Calculated properties

Li4NbO5 (P1) was studied in DFT (r2SCAN), where its magnetization M equals 0.00 μB/atom.
Cu2O5Sn2 (#1) was studied in r2SCAN+rVV10, where its magnetization M equals 0.00 μB/atom.
Within r2SCAN+rVV10, Bi2FeMoO7 (#9) is found to have a magnetization M of 0.00 μB/atom.
Within r2SCAN+rVV10, La2ZnNiS5 (I4/mmm) is found to have a magnetization M of 0.00 μB/atom.
Cu2SnTaTe5 (#11) was studied in r2SCAN+rVV10, where its magnetization M equals 0.00 μB/atom.
SrMn3O4 (P4/mmm) was studied in r2SCAN+U, where its magnetization M equals 0.00 μB/atom.
Al2S5SrZn (#4) was studied in DFT (r2SCAN), where its magnetization M equals 0.00 μB/atom.
Gd3O12Tl5 (#164) was studied in DFT (r2SCAN) (remark: the magnetic order is undecided), where its magnetization M equals 0.00 μB/atom.
MnCu2 (I4/mmm) was studied in OFR2, where its magnetization M equals 1.28 μB/atom.
Within r2SCAN+rVV10, CaSn(CO3)2 (P-1) is found to have a magnetization M of 0.00 μB/atom.
Ca3GeS5 (#36) was studied in DFT (r2SCAN), where its magnetization M equals 0.00 μB/atom.
Within HSE06+D3, CoCu2Se3 (#194) is found to have a magnetization M of 0.00 μB/atom.